Compound & Symmetry & System & Method & Remark & Result \\
\hline
RuAsP & Pmn2$_{1}$, No. 31 & ε$_{biax}$ = +2% in the (001) plane & PET-OMat-S+D3(BJ) (machine-learned potential) & - & E(ε) − E(0) 14.12 meV atom⁻¹; direction-averaged in-plane stress σ$_{ip}$ (positive for tension) 7.056 GPa \\
SnSi$_{3}$ & Cm, No. 8 & (001)-plane biaxial strain: +3%, cell clamped out of plane & r2SCAN-L & - & E(ε) − E(0) 21.57 meV atom⁻¹; direction-averaged in-plane stress σ$_{ip}$ (positive for tension) 4.821 GPa \\
B$_{2}$PSb & R3m, No. 160 & ε$_{biax}$ = +4.5% in the (0001) plane & GGA-PBEsol & - & E(ε) − E(0) 53.29 meV atom⁻¹; direction-averaged in-plane stress σ$_{ip}$ (positive for tension) 11.90 GPa \\
LaScIn$_{2}$O$_{6}$ & R$\bar{3}$, No. 148 & uniaxial strain ε = +0.8% along [11$\bar{2}$0] & r2SCAN+rVV10 & - & E(ε) − E(0) 0.544 meV atom⁻¹; tension-positive uniaxial stress 1.454 GPa \\
Ba$_{2}$WO$_{5}$ & Pnma, No. 62 & uniaxial strain ε = +3% along [001] & GGA-PBEsol & - & E(ε) − E(0) 4.933 meV atom⁻¹; tension-positive uniaxial stress 3.471 GPa \\
KTlSeS & Ima2, No. 46 & uniaxial strain ε = +0.75% along [010] & GGA-PBEsol & - & E(ε) − E(0) 0.167 meV atom⁻¹; tension-positive uniaxial stress 0.259 GPa \\
Cs$_{2}$K$_{3}$NaH$_{4}$F$_{2}$ & C2, No. 5 & ε$_{biax}$ = +1.5% in the (001) plane & r²SCAN & - & E(ε) − E(0) 0.976 meV atom⁻¹; direction-averaged in-plane stress σ$_{ip}$ (positive for tension) 0.435 GPa \\
CoIr$_{3}$Sb$_{4}$Te$_{4}$ & R3, No. 146 & ε$_{biax}$ = +2.4% in the (0001) plane & r²SCAN & - & E(ε) − E(0) 18.19 meV atom⁻¹; direction-averaged in-plane stress σ$_{ip}$ (positive for tension) 5.269 GPa \\
ZnSiN2 & R3m & -1.5% biaxial strain in the (10-10) plane & rev-vdW-DF2 & - & E(ε) − E(0) 5.386 meV atom⁻¹; direction-averaged in-plane stress σ$_{ip}$ (positive for tension) -5.452 GPa \\
CaCu$_{2}$SiS$_{4}$ & I$\bar{4}$2m, No. 121 & +1.6% strain along the [100] axis, no transverse cell relaxation & BLYP & - & E(ε) − E(0) 1.290 meV atom⁻¹; tension-positive uniaxial stress 1.371 GPa \\
cubic perovskite KMgF$_{3}$ & - & strained +3.38% in shear between [001] and [110] & PET-MAD-S 1.6 (machine-learned potential) & - & E(ε) − E(0) 2.283 meV atom⁻¹; shear stress 1.719 GPa \\
CaCdAl$_{8}$O$_{14}$ & C2, No. 5 & +1.5% strain along the [010] axis, no transverse cell relaxation & PET-OMat-S (machine-learned potential) & - & E(ε) − E(0) 1.853 meV atom⁻¹; tension-positive uniaxial stress 3.109 GPa \\
KCuO & I4/mmm & -1.5% biaxial strain in the (001) plane & r²SCAN & - & E(ε) − E(0) 2.415 meV atom⁻¹; direction-averaged in-plane stress σ$_{ip}$ (positive for tension) -1.357 GPa \\
Ge$_{3}$Si & P3m1, No. 156 & ε$_{biax}$ = +2% in the (0001) plane & GFN1-xTB (tight binding) & - & E(ε) − E(0) 8.697 meV atom⁻¹; direction-averaged in-plane stress σ$_{ip}$ (positive for tension) 2.815 GPa \\
face-centered cubic Au & - & uniaxial strain ε = +2% along [110] & GGA-PBEsol & doubtful & E(ε) − E(0) 1.355 meV atom⁻¹ \\
Pb$_{2}$SnSe$_{2}$Te & P$\bar{3}$m1, No. 164 & ε$_{biax}$ = +3% in the (10$\bar{1}$0) plane & TM & - & E(ε) − E(0) 11.32 meV atom⁻¹; direction-averaged in-plane stress σ$_{ip}$ (positive for tension) 1.959 GPa \\
Sn$_{5}$SSe$_{3}$Te & R3m, No. 160 & +1.5% strain along the [0001] axis, no transverse cell relaxation & r²SCAN & doubtful: a control may not isolate what it is meant to, or may not be quite as described & E(ε) − E(0) 0.610 meV atom⁻¹; tension-positive uniaxial stress 0.407 GPa \\
CN & Pnnm, No. 58 & ε$_{biax}$ = +1% in the (010) plane & r²SCAN & - & E(ε) − E(0) 3.704 meV atom⁻¹; direction-averaged in-plane stress σ$_{ip}$ (positive for tension) 9.998 GPa \\
BeZn$_{3}$Se$_{4}$ & Pm, No. 6 & ε$_{biax}$ = +0.8% in the (010) plane & SevenNet-l3i5 (machine-learned potential) & - & E(ε) − E(0) 0.956 meV atom⁻¹; direction-averaged in-plane stress σ$_{ip}$ (positive for tension) 0.863 GPa \\
Hg$_{3}$In$_{3}$As$_{2}$PSe$_{3}$ & Cm, No. 8 & ε$_{biax}$ = +1.5% in the (010) plane & r²SCAN & - & E(ε) − E(0) 3.684 meV atom⁻¹; direction-averaged in-plane stress σ$_{ip}$ (positive for tension) 1.404 GPa \\
monoclinic HfO$_{2}$ & - & strained +1.12% in shear between [001] and [010] & r²SCAN & - & E(ε) − E(0) 0.457 meV atom⁻¹; shear stress 1.132 GPa \\
GaAl3N3As & P3m1 & -1.6% biaxial strain in the (0001) plane & HSE & doubtful & E(ε) − E(0) 6.320 meV atom⁻¹ \\
NbVO5 & Pmn21 & +2.4% biaxial strain in the (001) plane, other dimensions held & PET-MAD-S 1.6 (machine-learned potential) & - & E(ε) − E(0) 10.00 meV atom⁻¹; direction-averaged in-plane stress σ$_{ip}$ (positive for tension) 4.741 GPa \\
Ag2SiS3 & Cc & -1% uniaxial strain along [010] & GGA-PBEsol & - & E(ε) − E(0) 0.420 meV atom⁻¹; tension-positive uniaxial stress -0.650 GPa \\
AlBP2 & P-4m2 & -0.5% biaxial strain in the (001) plane & r²SCAN & - & E(ε) − E(0) 0.579 meV atom⁻¹; direction-averaged in-plane stress σ$_{ip}$ (positive for tension) -1.118 GPa \\
Al$_{2}$GeSe & I$\bar{4}$2d, No. 122 & ε$_{biax}$ = +2% in the (001) plane & LDA & - & E(ε) − E(0) 5.057 meV atom⁻¹; direction-averaged in-plane stress σ$_{ip}$ (positive for tension) 1.740 GPa \\
PbSi$_{5}$ & C2/m, No. 12 & (001)-plane biaxial strain: +2.4%, cell clamped out of plane & PET-OMAD-S (machine-learned potential) & - & E(ε) − E(0) 13.20 meV atom⁻¹; direction-averaged in-plane stress σ$_{ip}$ (positive for tension) 3.688 GPa \\
PdTl$_{2}$F$_{6}$ & Fm$\bar{3}$m, No. 225 & uniaxial strain ε = -1.5% along [110] & GGA-PBEsol & - & E(ε) − E(0) 0.237 meV atom⁻¹; tension-positive uniaxial stress -0.293 GPa \\
MoSi2-type Zr$_{2}$Pd & I4/mmm, No. 139 & strained +3% in shear between [110] and [001] & EAM (force field) & - & E(ε) − E(0) 3.816 meV atom⁻¹; shear stress 1.940 GPa \\
Cd$_{2}$SnSiAs$_{4}$ & I$\bar{4}$2m, No. 121 & uniaxial strain ε = +2.4% along [100] & HSE & - & E(ε) − E(0) 2.397 meV atom⁻¹; tension-positive uniaxial stress 1.260 GPa \\
TaVCu$_{6}$Zn$_{4}$ & I4/mmm, No. 139 & strained +1.2% in shear between [110] and [001] & PET-OMAD-S (machine-learned potential) & - & E(ε) − E(0) 0.575 meV atom⁻¹; shear stress 1.193 GPa \\
Ga$_{2}$AlBN$_{4}$ & P$\bar{4}$2m, No. 111 & strained +2.25% in shear between [100] and [001] & PET-OMat-S (machine-learned potential) & - & E(ε) − E(0) 2.718 meV atom⁻¹; shear stress 4.007 GPa \\